DFT results

[rev-vdW-DF2] WSeTe (Pm), neutral W interstitial, 24-atom cell: calculated ε(lowest unoccupied) − ε(highest occupied) = 0.000 eV
[GGA-PBEsol] rock-salt PbTe (Fm-3m), Sb substituting for Pb, 12.5% Sb (remark: doubtful: the moment doesn't fit the electron count, so bands are partly filled on this k-mesh): calculated ε(lowest unoccupied) − ε(highest occupied) = 0.000 eV, calculated largest energy gap near the Fermi level = 0.233 eV [expt.: undoped PbTe (rock-salt, Fm-3m): band gap 0.3 eV]
[GGA-PBE] gallium aluminum sulfide (Ga3AlS6) (R3, no. 146), substitutional Sn impurity at the Ga site (Sn_Ga) (site 2 of 3), 1 in 9: calculated ε(lowest unoccupied) − ε(highest occupied) = 0.000 eV
[optB86b-vdW] GaAs (I-4m2), Sn substituting for As, under -3% of biaxial strain in the (001) plane, 1 in 16: calculated ε(lowest unoccupied) − ε(highest occupied) = 0.000 eV
[HSE] LuAl3N4 (P3m1), Cd substituting for Al (site 3 of 3), 16.7% Cd: calculated ε(lowest unoccupied) − ε(highest occupied) = 0.000 eV
[HSE] iridium cobalt silicide (IrCo3Si4) (R3, no. 146), substitutional Ge impurity at the Si site (Ge_Si) (next to 6 Co, 1 Ir and 6 Si), 25% Ge (remark: doubtful: the step to a band edge, which was taken from another method's bands, may not hold here): calculated ε(lowest unoccupied) − ε(highest occupied) = 0.000 eV
[PBE+D3] In2PAs (R3m), neutral In interstitial, 28-atom cell: calculated ε(lowest unoccupied) − ε(highest occupied) = 0.000 eV
[GGA-PBEsol] SnGe3Si12 (P1, no. 1), neutral interstitial Cu (Cu_i), 32-atom cell: calculated ε(lowest unoccupied) − ε(highest occupied) = 0.000 eV
[DFT-LDA] trigonal Te (P3121), neutral Li interstitial, 27-atom cell: calculated ε(lowest unoccupied) − ε(highest occupied) = 0.000 eV
[r2SCAN+rVV10] Sb2Te3 (R-3m, no. 166): calculated ε(lowest unoccupied) − ε(highest occupied) = 0.000 eV
[DFT-LDA] scandium aluminum nitride (Sc4AlN5) (R-3m, no. 166): calculated ε(lowest unoccupied) − ε(highest occupied) = 0.030 eV
[PBE+D3(BJ)] Ga3PAsSb (P3m1, no. 156), neutral P vacancy defect (Vac_P), 24-atom cell: calculated ε(lowest unoccupied) − ε(highest occupied) = 0.000 eV